PBEsol on rescaled r2SCAN geometries predicts that O bound to the Si vacancy in hexagonal Ti₃SiC₂ (space group P6₃/mmc, no. 194) (O coordinated by 3 Ti, vacancy formation energy included, O referenced to O₂ gas and removed Si to elemental Si) (remark: not checked against measurements) has a solution energy without ZPE correction of -1.42 eV and an impurity solution energy after r2SCAN zero-point correction of -1.39 eV. DD-PBE0 on r2SCAN geometries predicts that an extra Co atom in amorphous silicon oxycarbide with 9% C and no H (charge +1, Fermi level at mid-gap, mean over cells' lowest sites) (remark: not checked against measurements; the glass is a bond-switching model) has a solution energy relative to an isolated Co atom of -1.52 eV. PBEsol on r2SCAN geometries gives substitutional nickel on the titanium site (Ni_Ti) in orthorhombic TiSi (space group Pnma, no. 62) (rich limits from the elemental reference phases or the onset of spontaneous vacancy formation, neglecting secondary compound phases) (remark: not checked against measurements) a Ni impurity formation energy in the Ti-rich limit, referenced to bulk Ni of 2.29 eV and a Ni impurity formation energy in the Si-rich limit, referenced to bulk Ni of 0.58 eV. DD-PBE0 on r2SCAN geometries predicts that rhodium interstitial in amorphous LaAlO₃ (in charge state +3, EF = (E_VBM + E_CBM)/2, averaged over the most favourable site per cell) (remark: not checked against measurements; a learned potential made the glass) has a solution energy relative to an isolated Rh atom of -1.68 eV. DFT (r2SCAN) predicts that substitutional osmium on the zirconium site (Os_Zr) in orthorhombic ZrSi₂ (space group Cmcm, no. 63) (remark: not checked against measurements) has a heat of solution of osmium (references: bulk Os and bulk Zr) of 3.35 eV. RPBE on r2SCAN geometries gives K on Ni's site in NiSi (space group Pnma) (remark: not checked against measurements) a heat of solution of potassium (references: bulk K and bulk Ni) of 7.03 eV. PBE0-D3(BJ) on r2SCAN+rVV10 geometries predicts that one triplet O2 molecule in a-Zr₂Al₂O₇ (lowest-energy interstitial site of one cell, centre 1.73 Å from the nearest pristine host atom, shortest nonbonded contact O···O 2.46 Å) (remark: not checked against measurements; a learned potential made the glass; bonds of the glass change; the search can miss sites where the gas takes an electron or reacts) has an insertion energy (from the gas phase, negative when bound) of 0.98 eV. r2SCAN+rVV10 gives one CO molecule in amorphous GeSe2 (at one cell's lowest site, centred 3.63 Å from the nearest atom of the undisturbed glass, closest contact C to Se 3.45 Å) (remark: not checked against measurements; a learned potential made the glass) an insertion energy (from the gas phase, negative when bound) of -0.27 eV and an E_sol(with ZPE) − E_sol(without ZPE) of 0.02 eV. DFT (r2SCAN) predicts that substitutional zinc on the aluminum site (Zn_Al) in cubic OsAl (space group Pm-3m, no. 221) (remark: not checked against measurements) has a heat of solution of zinc (references: bulk Zn and bulk Al) of 1.82 eV. PBEsol on r2SCAN geometries predicts that substitutional calcium on the tantalum site (Ca_Ta) in tetragonal Ta₄N₃ (space group I4/mmm, no. 139) (vacancy-ordered rock-salt structure, lowest-energy inequivalent site) (remark: not checked against measurements) has a heat of solution of calcium (references: bulk Ca and bulk Ta) of 0.10 eV. DFT (r2SCAN) predicts that substitutional potassium on the nickel site (K_Ni) in orthorhombic Ni₂Si (space group Pnma, no. 62) (most stable of the symmetry-inequivalent sites, chemical-potential limits from the pure elements or the onset of spontaneous vacancies, other compounds neglected) (remark: not checked against measurements) has a K impurity formation energy in the Ni-rich limit, referenced to bulk K of 6.48 eV and a K impurity formation energy in the Si-rich limit, referenced to bulk K of 5.69 eV. RPBE on rescaled r2SCAN geometries predicts that I bound to the Al vacancy in trigonal Ni₂Al₃ (space group P-3m1, no. 164) (energetically preferred Al site, I adjacent to 5 Ni and 6 Al, includes forming the vacancy, I2 gas as the iodine source, removed atom going to pure aluminum) (remark: not checked against measurements) has a solution energy without ZPE correction of 3.44 eV and an impurity solution energy after r2SCAN zero-point correction of 3.46 eV. optB86b-vdW on r2SCAN geometries predicts that substitutional gallium on the nitrogen site (Ga_N) in cubic ZrN (space group Fm-3m, no. 225) (rich limits from the elemental reference phases or the onset of spontaneous vacancy formation, neglecting secondary compound phases) (remark: not checked against measurements) has a Ga impurity formation energy in the Zr-rich limit, referenced to bulk Ga of 3.11 eV and a Ga impurity formation energy in the N-rich limit, referenced to bulk Ga of 5.93 eV. PBEsol on r2SCAN geometries predicts that one extra Rh atom in phosphosilicate glass whose P:Si atomic ratio is 1:8 (in the 0 charge state, mean over the most stable site of each cell) (remark: not checked against measurements; the glass is a bond-switching model) has a dissolution energy relative to bulk Rh of 3.73 eV and a solution energy relative to an isolated Rh atom of -2.95 eV. r2SCAN on r2SCAN+rVV10 geometries predicts that one NO molecule in a-As₂Se₃ (lowest-energy site in one cell, centered 2.7 Å from the nearest atom of the pristine glass, shortest contact N–Se 2.91 Å) (remark: not checked against measurements; a learned potential made the glass; the search can miss sites where the gas takes an electron or reacts) has an insertion energy (from the gas phase, negative when bound) of -0.06 eV. DFT (r2SCAN) gives bismuth interstitial in amorphous Ti₃₈B₂₅N₃₇ (largest interstitial voids as initial sites, relaxed, arithmetic mean over sites) (remark: not checked against measurements; a learned potential made the glass) a dissolution energy relative to bulk Bi of 3.47 eV.